Formula & Case & Theory & Remark & Result \\
\hline
α-cristobalite SiO2(101) with 4.9 single silanols per nm² & band of the antisymmetric Si-O stretch of O bonded to two Si (one mode per cell) at the reacting site after the step O-SiH2I* + H2O → O-SiH2(OH)* + HI (earlier: SiH2I2 binds at O-H and loses I as HI), 1.6 nm² cell & r2SCAN+rVV10 & the product may have lower forms & mean internuclear distance r of the bonds taking part in the stretch 1.610 Å; axial component of the bond's Cartesian interatomic force constant 27.7 eV/Å² \\
amorphous In-Ga-Zn-O (In:Ga:Zn = 3:1:1) & hydroxyl's O at interstitial H (charge +1) & HSE06 ΔSCF on r2SCAN geometries & a learned potential made the glass; some sites include a lasting rearrangement of the glass & intersite spread in the chemical shift of the O 1s photoelectron binding energy (1σ, 16 sites) 0.43 eV \\
amorphous In-Zn oxide (In:Zn = 1:3) & O atom (bonded to 2 In and 2 Zn; 3.23 Å from the defect) at interstitial H (charge -1; as a hydroxyl; nearest metals Zn at 2.4 Å, Zn at 2.4 Å, In at 2.5 Å, In at 2.6 Å and Zn at 3.4 Å) & r²SCAN & not checked against measurements; a learned potential made the glass; it may ionize in a larger cell; metals trap two of the electrons, and in HSE06 such forms are almost never as stable as charge +1; without the cell's charged background, about 0.2 eV higher per unit of positive charge; with the core hole its sign may differ & ΔE$_{B}$(O 1s, initial state) with respect to the pristine-film O average 0.09 eV; O 1s BE shift (initial state only, same atom, defective minus pristine) 0.22 eV \\
uncovered Cu(111) surface & reaction SiMe3* → SiMe2* + Me* (further dissociation; following SiMe3(NMe2) → SiMe3* + NMe2*; the grafted Si is bonded to three Cu of the surface), 0.88 nm² cell & RPBE//r2SCAN+rVV10 & not checked against measurements & E$_{a}$ 1.26 eV; activation energy for the back reaction 0.32 eV \\